First-principles data

gaseous RhClBr2, name: dibromochlororhodium / PBE0-D3(BJ)//ωB97X-D3(BJ) (remark: not checked against measurements; a ground state's spin is unsure; not a one-electron transition, so may not be a spectrum's first strong band) / anion vertical detachment energy 4.45 eV
gaseous (CH2SiCl2)2, name: 1,1,3,3-tetrachloro-1,3-disilacyclobutane / PBE0-D3(BJ)//ωB97X-D3(BJ) (remark: not checked against measurements) / anion vertical detachment energy 2.83 eV
gaseous ZrCp, name: (cyclopentadienyl)zirconium / ωB97M-V//ωB97X-D3(BJ) (remark: not checked against measurements; spin-contaminated) / anion vertical detachment energy 0.63 eV
gaseous RhCl2(NH2), name: amidodichlororhodium / CCSD(T)//ωB97X-D3(BJ) (remark: not checked against measurements) / anion vertical detachment energy 3.37 eV
gaseous RuH2Cl, name: chlorodihydridoruthenium / r2SCAN-D4//ωB97X-D3(BJ) (remark: not checked against measurements) / anion vertical detachment energy 2.33 eV
gaseous Ta(SH), name: (sulfanyl)tantalum / PBE0-D3(BJ)//ωB97X-D3(BJ) (remark: not checked against measurements) / anion vertical detachment energy 1.11 eV
gaseous SiEt2Cl2, name: dichlorodiethylsilane / PBE0-D3(BJ)//ωB97X-D3(BJ) (remark: not checked against measurements; the ion is at best metastable) / anion vertical detachment energy 2.18 eV
gaseous IrO2F2, name: difluorodioxoiridium / PBE0-D3(BJ)//ωB97X-D3(BJ) (remark: not checked against measurements; the double hybrid and the other functionals disagree) / anion vertical detachment energy 5.00 eV
gaseous InMe2(dmae), name: (2-dimethylaminoethoxo)dimethylindium / ωB97M-V//ωB97X-D3(BJ) (remark: not checked against measurements; the ion is at best metastable) / anion vertical detachment energy (the anion is rearranged) 1.56 eV
gaseous AlCl2(dmae), name: dichloro(2-dimethylaminoethoxo)aluminium / PBE0-D3(BJ)//ωB97X-D3(BJ) (remark: not checked against measurements; the ion is at best metastable) / anion vertical detachment energy 1.58 eV
gaseous HfCl(OH), name: chloro(hydroxo)hafnium / B2GP-PLYP-D3(BJ)//ωB97X-D3(BJ) (remark: not checked against measurements) / anion vertical detachment energy 0.88 eV
gaseous HfCl(NH2)3, name: triamidochlorohafnium / CCSD(T)//ωB97X-D3(BJ) (remark: not checked against measurements; the ion is at best metastable) / anion vertical detachment energy 1.05 eV
gaseous FCN, name: cyanogen fluoride / r2SCAN-D4//ωB97X-D3(BJ) (remark: not checked against measurements) / anion vertical detachment energy 2.58 eV
gaseous Mo(NH3), name: amminemolybdenum / ωB97M-V//ωB97X-D3(BJ) (remark: not checked against measurements; the ion is at best metastable) / anion vertical detachment energy 0.33 eV
gaseous NiMe2, name: dimethylnickel / B2GP-PLYP-D3(BJ)//ωB97X-D3(BJ) (remark: not checked against measurements; spin-contaminated) / anion vertical detachment energy 1.74 eV
gaseous GeMe3Cl, name: chlorotrimethylgermane / PBE0-D3(BJ)//ωB97X-D3(BJ) (remark: not checked against measurements; the ion is at best metastable) / anion vertical detachment energy (the anion is in loosely held pieces) 3.29 eV
gaseous Nb(SH)3, name: tris(sulfanyl)niobium / r2SCAN-D4//ωB97X-D3(BJ) (remark: not checked against measurements) / anion vertical detachment energy (the anion is rearranged) 2.37 eV
gaseous FeOF2, name: difluorooxoiron / B2GP-PLYP-D3(BJ)//ωB97X-D3(BJ) (remark: not checked against measurements) / anion vertical detachment energy 4.49 eV
gaseous LiH, name: lithium hydride / ωB97M-V//ωB97X-D3(BJ) (remark: not checked against measurements; more diffuse functions might bind the anion more) / anion vertical detachment energy 0.13 eV